Calculations on bismuth replacing silicon in cubic Ni3Si [Pm-3m] with optB86b-vdW on r2SCAN geometries (remark: not checked against measurements) yield a solution energy (against bulk Bi and bulk Si) of 3.10 eV.
Calculations on an extra Zn atom in amorphous Ru50Ta50 (relaxed from the largest voids, mean over sites) with RPBE on r2SCAN geometries (remark: not checked against measurements; a learned potential made the glass) yield a solution energy (against bulk Zn) of 0.37 eV.
With RPBE on r2SCAN geometries, we obtain for scandium replacing ruthenium in tetragonal Ru2Al3 [I4/mmm] (remark: not checked against measurements) a solution energy (against bulk Sc and bulk Ru) of 1.30 eV.
Calculations on Ge on Mo's site in Mo3Si [Pm-3n] (rich limits set by the pure elements or spontaneous vacancies, ignoring other compounds) with r²SCAN (remark: not checked against measurements) yield a solution energy (Mo-rich, Ge from bulk Ge) of 2.21 eV and a solution energy (Si-rich, Ge from bulk Ge) of 1.77 eV.
With r2SCAN+rVV10 on rescaled r2SCAN geometries, we obtain for nitrogen trapped by the carbon vacancy in cubic TiC [Fm-3m] (N coordinated by 6 Ti, vacancy formation energy included, N referenced to N2 gas and removed C to elemental C) (remark: not checked against measurements) a solution energy (without zero-point energy) of -2.37 eV and a solution energy (with zero-point energy from r2SCAN) of -2.35 eV.
With PBEsol on r2SCAN geometries, we obtain for an extra Ru atom in amorphous GeSe (charge +4, Fermi level at mid-gap, mean over cells' lowest sites) (remark: not checked against measurements; a learned potential made the glass; charge or spin leaves the guest in some cells) a solution energy (against bulk Ru) of 1.08 eV and a solution energy (against a free Ru atom) of -6.69 eV.
Calculations on silicon replacing ruthenium in cubic RuTi [Pm-3m] with PBEsol on r2SCAN geometries (remark: not checked against measurements) yield a solution energy (against bulk Si and bulk Ru) of 0.66 eV.
With PBEsol on r2SCAN geometries, we obtain for an Ba atom dissolved interstitially in amorphous La2O3 (net charge +2, Fermi energy at midgap, cell average over ground-state sites) (remark: not checked against measurements; a learned potential made the glass; the glass settled further in some cells) a solution energy (against bulk Ba) of -2.83 eV and a solution energy (against a free Ba atom) of -4.95 eV.
Calculations on platinum replacing tantalum in tetragonal Ta4N5 [I4/m] with optB86b-vdW on r2SCAN geometries (remark: not checked against measurements) yield a solution energy (against bulk Pt and bulk Ta) of 5.54 eV.
Calculations on Cd on N's site in Nb4N3 [I4/mmm] (the lowest of the inequivalent sites, rich limits set by the pure elements or spontaneous vacancies, ignoring other compounds) with optB86b-vdW on r2SCAN geometries (remark: not checked against measurements) yield a solution energy (Nb-rich, Cd from bulk Cd) of 6.81 eV and a solution energy (N-rich, Cd from bulk Cd) of 9.49 eV.
With PBEsol on r2SCAN geometries, we obtain for tantalum replacing aluminum in trigonal Ni2Al3 [P-3m1] (most favorable crystallographically distinct site) (remark: not checked against measurements) a solution energy (against bulk Ta and bulk Al) of 1.59 eV.
With r²SCAN, we obtain for magnesium replacing zirconium in cubic ZrN [Fm-3m] (remark: not checked against measurements) a solution energy (against bulk Mg and bulk Zr) of 1.18 eV.
Calculations on platinum replacing molybdenum in hexagonal MoC [P-6m2] with RPBE on r2SCAN geometries (remark: not checked against measurements) yield a solution energy (against bulk Pt and bulk Mo) of 2.75 eV.
With r²SCAN, we obtain for an Pd atom dissolved interstitially in amorphous Si3N4 (net charge +1, Fermi energy at midgap, cell average over ground-state sites) (remark: not checked against measurements; a learned potential made the glass; the guest binds to a flaw of the glass in some cells) a solution energy (against bulk Pd) of 2.12 eV and a solution energy (against a free Pd atom) of -1.97 eV.
With RPBE on rescaled r2SCAN geometries, we obtain for fluorine trapped by the zirconium vacancy in orthorhombic ZrSi2 [Cmcm] (1 Si around F, host Si atoms off their lattice positions, vacancy creation counted, references F2 gas and pure Zr) (remark: not checked against measurements) a solution energy (without zero-point energy) of 1.71 eV and a solution energy (with zero-point energy from r2SCAN) of 1.75 eV.
With r²SCAN, we obtain for an extra Sc atom in amorphous fluorosilicate glass (SiOF) with 7% F (net charge +2, Fermi energy at midgap, cell average over ground-state sites) (remark: not checked against measurements; the glass is a bond-switching model) a solution energy (against bulk Sc) of 0.24 eV and a solution energy (against a free Sc atom) of -3.77 eV.
With RPBE on rescaled r2SCAN geometries, we obtain for hydrogen trapped by the titanium vacancy in hexagonal Ti3SiC2 [P63/mmc] (lowest of the inequivalent Ti sites, H coordinated by 3 Ti, one Si atom relocated from its own site to an Ti site, vacancy formation included, H from H2 gas, removed Ti referenced to the pure element) (remark: not checked against measurements) a solution energy (without zero-point energy) of 3.98 eV and a solution energy (with zero-point energy from r2SCAN) of 4.05 eV.
Calculations on an added silver atom in borosilicate glass with B:Si = 4:15 (in the 0 charge state, mean over the most stable site of each cell) with HSE06 on r2SCAN geometries (remark: not checked against measurements; the glass is a bond-switching model) yield a solution energy (against a free Ag atom) of 0.05 eV.
With r²SCAN, we obtain for F trapped at a vacancy of Mo in MoP [P-6m2] (F next to 2 Mo and 4 P, including the vacancy's formation, F taken from HF with release of H2, removed Mo referred to the pure element) (remark: not checked against measurements) a solution energy (without zero-point energy) of 3.74 eV and a solution energy (with zero-point energy) of 3.69 eV.
Calculations on an iodine interstitial in tetragonal Ti2N [P42/mnm] (most stable site, I next to 8 Ti and 3 N, host Ti/N displaced off the lattice sites, I taken from I2 gas) with PBEsol on rescaled r2SCAN geometries (remark: not checked against measurements; the lowest interstitial has a host atom off its site, which may take a high barrier to reach; in the undisturbed crystal it would dissolve less, bind to vacancies more strongly and perhaps move faster; the small cell strains the interstitial, raising its energy) yield a solution energy (without zero-point energy) of 6.26 eV and a solution energy (with zero-point energy from r2SCAN) of 6.29 eV.
Calculations on Ag_i in a-SiN:H ([H] = 20 at.%) (net charge -1, Fermi energy at midgap, cell average over ground-state sites) with r2SCAN+rVV10 on r2SCAN geometries (remark: not checked against measurements; the glass is a bond-switching model) yield a solution energy (against bulk Ag) of 1.77 eV and a solution energy (against a free Ag atom) of -1.40 eV.
Calculations on gold replacing boron in hexagonal ZrB2 [P6/mmm] with r²SCAN (remark: not checked against measurements; may not be converged with the cell's size) yield a solution energy (against bulk Au and bulk B) of 4.78 eV.
With optB86b-vdW on r2SCAN geometries, we obtain for gold replacing aluminum in cubic OsAl [Pm-3m] (element-rich limits at μi = μi(pure element) or where a vacancy formation energy reaches zero, other compounds neglected) (remark: not checked against measurements) a solution energy (Os-rich, Au from bulk Au) of 2.10 eV and a solution energy (Al-rich, Au from bulk Au) of 2.83 eV.
Calculations on palladium replacing aluminum in cubic PtAl2 [Fm-3m] with PBEsol on r2SCAN geometries (remark: not checked against measurements) yield a solution energy (against bulk Pd and bulk Al) of 1.00 eV.
With DD-PBE0 on r2SCAN geometries, we obtain for an Mo atom dissolved interstitially in amorphous Al2SiO5 (in the 0 charge state, mean over the most stable site of each cell) (remark: not checked against measurements; a learned potential made the glass; this method may prefer other sites) a solution energy (against a free Mo atom) of -1.52 eV.
With r²SCAN, we obtain for magnesium replacing tantalum in hexagonal Ta5N6 [P63/mcm] (most favorable crystallographically distinct site) (remark: not checked against measurements; the ideal crystal is unstable in this method) a solution energy (against bulk Mg and bulk Ta) of -1.54 eV.
Calculations on silver replacing iridium in tetragonal IrO2 [P42/mnm] with PBEsol on r2SCAN geometries (remark: not checked against measurements) yield a solution energy (against bulk Ag and bulk Ir) of 2.69 eV.
With rev-vdW-DF2 on r2SCAN+rVV10 geometries, we obtain for one CO2 molecule in amorphous GeS2 (at one cell's lowest site, centred 3.4 Å from the nearest atom of the undisturbed glass, closest contact O to S 3.19 Å) (remark: not checked against measurements; a learned potential made the glass) a solution energy (from the free gas, negative if bound) of -0.37 eV.
With optB86b-vdW on r2SCAN geometries, we obtain for substitutional scandium in cubic Mo [Im-3m] (remark: not checked against measurements) a solution energy (against bulk Sc) of -0.23 eV.
With r²SCAN, we obtain for yttrium replacing silicon in orthorhombic TiSi2 [Fddd] (remark: not checked against measurements) a solution energy (against bulk Y and bulk Si) of 2.30 eV.
With PBEsol on r2SCAN geometries, we obtain for chromium replacing hafnium in hexagonal HfB2 [P6/mmm] (element-rich limits at μi = μi(pure element) or where a vacancy formation energy reaches zero, other compounds neglected) (remark: not checked against measurements; may not be converged with the cell's size) a solution energy (Hf-rich, Cr from bulk Cr) of 3.42 eV and a solution energy (B-rich, Cr from bulk Cr) of 0.19 eV.
Calculations on yttrium replacing niobium in hexagonal NbSi2 [P6222] (element-rich limits at μi = μi(pure element) or where a vacancy formation energy reaches zero, other compounds neglected) with optB86b-vdW on r2SCAN geometries (remark: not checked against measurements) yield a solution energy (Nb-rich, Y from bulk Y) of 1.47 eV and a solution energy (Si-rich, Y from bulk Y) of -0.13 eV.